LC-ωPBE-D3(BJ)/SMD//B3LYP-D4 predicts that the aqueous cleavage of the Si-H bond of SiH-H on an edge of a ten-atom cage cut from silicon and capped with H, as on a (100) face (a cluster model of silicon) by acid hydrolysis with H3O⁺ (3 additional explicit water molecules, 1 M etchant, direct pathway without adduct formation) (remark: this method missed its lab check; probably too high, as the hydronium must stay beside the bond) has a G_rel of the reactant complex (RC) at 25 °C, with the infinitely separated reactants set to zero of 31.9 kJ mol⁻¹, a transition-state Gibbs energy with respect to the separated reactants at 25 °C (Si-O bond forming, Si-H bond breaking, 2 hydrogen transfers) of 131.9 kJ mol⁻¹ and a ΔGPC relative to isolated reactants (T = 25 °C) of -7.3 kJ mol⁻¹.
r²SCAN-D4/SMD//B3LYP-D4 gives the aqueous cleavage of the Si-Si bond of Si(SiH3)2F-SiH3 (a cluster model of silicon) by acid hydrolysis with H3O⁺ (3 further explicit waters, etchant at 1 mol/L, associative path) (remark: this method missed its lab check; probably too high, as the hydronium must stay beside the bond) a G_rel of the reactant complex (RC) at 25 °C, with the infinitely separated reactants set to zero of 35.2 kJ mol⁻¹, a Gibbs free energy of TS2 (Si–Si cleavage with 2 H transfers) relative to the separated reactants at 25 °C of 161.7 kJ mol⁻¹ and a ΔGPC relative to isolated reactants (T = 25 °C) of -39.7 kJ mol⁻¹.
PBE0-D3(BJ)/SMD//B3LYP-D4 predicts that the wet acid-etch step in which aqueous H3O⁺ hydrolyses the Si-O bond of Si(CH2CH2CF3)(CH3)2-OSiH3 (silylated oxide or low-k film cluster model) (extra explicit waters: 3, etchant: 1 M, mechanism: associative) (remark: this method missed its lab check; probably too high, as the hydronium must stay beside the bond) has a G_rel of the reactant complex (RC) at 25 °C, with the infinitely separated reactants set to zero of 35.1 kJ mol⁻¹, a free energy of TS1 (Si–O formation with H transfer) relative to the isolated reactants at 25 °C of 102.1 kJ mol⁻¹, a free energy of the adduct intermediate relative to the isolated reactants at 25 °C of 101.7 kJ mol⁻¹ and a ΔGPC relative to isolated reactants (T = 25 °C) of 46.2 kJ mol⁻¹.
PBE0-D3(BJ)/SMD//B3LYP-D4 gives the wet-etch step in which HF2⁻(aq) cleaves the Si-Si bond of SiF3-SiF3 (cluster model of Si) (extra explicit waters: 3, etchant: 1 M, mechanism: associative) (remark: this method missed its lab check) a G_rel of the reactant complex (RC) at 25 °C, with the infinitely separated reactants set to zero of -10.9 kJ mol⁻¹, a G_rel of the 1st intermediate (adduct, T = 25 °C, referenced to separated reactants) of -48.6 kJ mol⁻¹, a Gibbs free energy change from the free reactants to the second transition state (formation of the Si–F bond and 2 hydrogen transfers) at 25 °C of -46.5 kJ mol⁻¹, a ΔG of the second intermediate vs. separated reactants (adduct, 25 °C) of -66.8 kJ mol⁻¹, a ΔG(TS3) vs. separated reactants, Si–Si bond breaking, T = 25 °C of -20.6 kJ mol⁻¹ and a ΔG(INT3) vs. separated reactants (bond broken, new group on the center, 25 °C) of -40.1 kJ mol⁻¹.
ωB97M-V/SMD//B3LYP-D4 gives HF-induced splitting of Ge(SiH3)(OH)2-SiH3 (SiGe model cluster) at its Ge–Si bond under aqueous conditions (extra explicit waters: 6, etchant: 1 M, mechanism: associative) (remark: this method missed its lab check) a G_rel of the reactant complex (RC) at 25 °C, with the infinitely separated reactants set to zero of 16.0 kJ mol⁻¹, an activation free energy from the separated reactants to the first transition state (Ge–F bond formation) at 25 °C of 52.1 kJ mol⁻¹, a G_rel of the 1st intermediate (adduct, T = 25 °C, referenced to separated reactants) of 42.8 kJ mol⁻¹, a relative free energy of TS2 at 25 °C (Ge-Si cleavage, separated reactants taken as zero) of 143.5 kJ mol⁻¹, a free energy of intermediate 2, with the bond cleaved and a new group on the centre, relative to the isolated reactants at 25 °C of 137.7 kJ mol⁻¹ and a ΔG(TS3, 2 H transfers) vs. separated reactants at 25 °C of 146.7 kJ mol⁻¹.
PBE0-D3(BJ)/SMD//B3LYP-D4 predicts that ethylenediamine-mediated hydrolysis of the Si–O linkage in the SiO2 model compound Si(OSiH3)3-OH under aqueous conditions (extra explicit waters: 3, etchant: 1 M, mechanism: associative) (remark: this method missed its lab check) has a G_rel of the reactant complex (RC) at 25 °C, with the infinitely separated reactants set to zero of -14.1 kJ mol⁻¹, a free energy of TS1 (Si–O formation with H transfer) relative to the isolated reactants at 25 °C of 47.9 kJ mol⁻¹, a G_rel of the 1st intermediate (adduct, T = 25 °C, referenced to separated reactants) of 39.6 kJ mol⁻¹, a ΔG of the second intermediate vs. separated reactants (adduct, 25 °C) of 22.8 kJ mol⁻¹, a Gibbs free energy of TS3 (H transfer) relative to the separated reactants at 25 °C of 42.7 kJ mol⁻¹ and an Int3 adduct free energy vs. free reactants (25 °C) of 39.2 kJ mol⁻¹.
r²SCAN-D4/SMD//B3LYP-D4 predicts that HF2⁻ + NH4⁺ cleavage of the B-O bond, borosilicate glass cluster model BF2-OSi(OH)3, in water (reactants plus 3 explicit H2O, preformed etchant complex conc. 1 M, associative mechanism) (remark: this method missed its lab check) has a G_rel of the reactant complex (RC) at 25 °C, with the infinitely separated reactants set to zero of 1.6 kJ mol⁻¹, a G_rel of the 1st intermediate (adduct, T = 25 °C, referenced to separated reactants) of -69.0 kJ mol⁻¹, a Gibbs energy ΔG of transition state 2 (transfer of hydrogen) relative to the infinitely separated reactants at 25 °C of -7.5 kJ mol⁻¹, a ΔG of the second intermediate vs. separated reactants (adduct, 25 °C) of -34.4 kJ mol⁻¹ and a ΔGPC relative to isolated reactants (T = 25 °C) of -77.1 kJ mol⁻¹.
r²SCAN-D4/SMD//B3LYP-D4 predicts that Ge-Si bond breaking by OH⁻(aq) in SiGe modeled as a GeH2(SiH3)-SiH3 cluster (1 extra explicit H2O, 1 M etchant, direct path, no adduct) (remark: this method missed its lab check; with so few waters the separated reactants lie too high, so the etchant seems too reactive) has a G_rel of the reactant complex (RC) at 25 °C, with the infinitely separated reactants set to zero of 25.3 kJ mol⁻¹, a Gibbs energy at 25 °C of transition state 1 (Ge–O formation with Ge–Si scission) with respect to the infinitely separated reactants of 83.3 kJ mol⁻¹, a Gibbs free energy change from the separated reactants to the bond-cleaved intermediate bearing a new group on the central atom at 25 °C of 77.4 kJ mol⁻¹, a Gibbs energy ΔG of transition state 2 (transfer of hydrogen) relative to the infinitely separated reactants at 25 °C of 82.2 kJ mol⁻¹ and a ΔGPC relative to isolated reactants (T = 25 °C) of 23.2 kJ mol⁻¹.